Calculated properties

1. SiMe3(OEt) adsorbed on TiN(111), with a full layer of NH in the places of the next N, coverage 1.08 per nm², intact: r2SCAN+rVV10 (remark: an idealized termination) shortest non-bonded adsorbate H to surface H distance 2.02 Å